{"formula": "CaZrO3 in its perovskite form", "case": "(001) layer biaxially strained by +1%, P21/m space group, pseudocubic a axis no longer than b", "xc": "r2SCAN+rVV10", "remark": "not checked against measurements", "unit cell parameter a [Å]": 4.039, "b-axis length [Å]": 4.039, "unit-cell dimension c [Å]": 3.977, "cell volume per formula unit [Å^3]": 64.86, "mean octahedron–anion–octahedron bond angle [degrees]": 145.3, "maximum deviation from 90° of the angles between lattice vectors [degrees]": 2.0}